DFT results

formula & system & functional & remark & result \\
\hline
gaseous CH2ClBr & name: bromochloromethane & PBE0-D3(BJ)//ωB97X-D3(BJ) & - & vertical ionization energy 10.53 eV; AIE 10.32 eV \\
gaseous Si(NMe2)4 & name: tetrakis(dimethylamino)silane & B2GP-PLYP-D3(BJ)//ωB97X-D3(BJ) & not checked against measurements & vertical ionization energy 7.41 eV; AIE 7.11 eV \\
gaseous Mg(NH2)(NEtMe) & name: amido(ethylmethylamido)magnesium & PBE0-D3(BJ)//ωB97X-D3(BJ) & not checked against measurements & vertical ionization energy 7.25 eV; AIE 6.98 eV; electron affinity (adiabatic) 0.35 eV; E(neutral) − E(anion) at the anion's equilibrium geometry 0.97 eV \\
gaseous SiF2BrI & name: bromodifluoroiodosilane & B2GP-PLYP-D3(BJ)//ωB97X-D3(BJ) & - & vertical ionization energy 10.37 eV; AIE 10.11 eV \\
gaseous RhF5 & name: rhodium pentafluoride & r²SCAN-D4//ωB97X-D3(BJ) & not checked against measurements & vertical ionization energy 12.06 eV; AIE 12.01 eV; vertical electron affinity 4.58 eV; electron affinity (adiabatic) 5.16 eV; E(neutral) − E(anion) at the anion's equilibrium geometry 5.22 eV \\
gaseous RhCl2Br & name: bromodichlororhodium & PBE0-D3(BJ)//ωB97X-D3(BJ) & not checked against measurements; a ground state's spin is unsure & vertical ionization energy 9.70 eV; AIE 9.51 eV; vertical electron affinity 3.02 eV; electron affinity (adiabatic) 4.11 eV \\
gaseous Zn(OiPr)2 & name: diisopropoxozinc & PBE0-D3(BJ)//ωB97X-D3(BJ) & not checked against measurements & vertical ionization energy 9.06 eV; AIE 8.77 eV; electron affinity (adiabatic) 0.45 eV; E(neutral) − E(anion) at the anion's equilibrium geometry 1.77 eV \\
gaseous GaMe2(CF3) & name: dimethyl(trifluoromethyl)gallium & ωB97M-V//ωB97X-D3(BJ) & - & vertical ionization energy 10.37 eV \\
gaseous SiMe(NEt2) & name: (diethylamido)(methyl)silicon & CCSD(T)//ωB97X-D3(BJ) & not checked against measurements & vertical ionization energy 7.90 eV; AIE 7.46 eV \\
gaseous NH2OH & name: hydroxylamine & CCSD(T)//ωB97X-D3(BJ) & - & vertical ionization energy 10.68 eV; AIE 9.19 eV \\
gaseous WS & name: tungsten monosulfide & ωB97M-V//ωB97X-D3(BJ) & not checked against measurements; includes a large, rough spin-orbit shift; a ground state's spin is unsure & vertical ionization energy 7.65 eV; AIE 7.64 eV \\
gaseous RuI2 & name: ruthenium diiodide & B2GP-PLYP-D3(BJ)//ωB97X-D3(BJ) & not checked against measurements & vertical ionization energy 8.76 eV; electron affinity (adiabatic) 2.98 eV \\